Simulation summary

At the r2SCAN+U level, Fe2P2O7 in P21/c shows a minimum P–O interatomic distance of 1.50 Å and a minimum Fe–O interatomic distance of 1.97 Å.
At the r2SCAN+rVV10 level, barium bismuth sulfide (BaBi<sub>2</sub>S<sub>4</sub>) in Cmcm, #63 shows a minimum Bi–S interatomic distance of 2.70 Å and a minimum Ba–S interatomic distance of 3.06 Å.
At the DFT (r2SCAN) level, intermetallic Mn<sub>3</sub>RhPt<sub>4</sub> in Cmmm, #65 shows a minimum Mn–Pt interatomic distance of 2.68 Å and a minimum Mn–Rh interatomic distance of 2.70 Å.
At the DFT (r2SCAN) level, intermetallic Zr<sub>3</sub>Ni<sub>2</sub>RhZn<sub>3</sub> in P-62m, #189 shows a minimum Ni–Zn interatomic distance of 2.56 Å, a minimum Rh–Zn interatomic distance of 2.58 Å and a minimum Zr–Ni interatomic distance of 2.73 Å.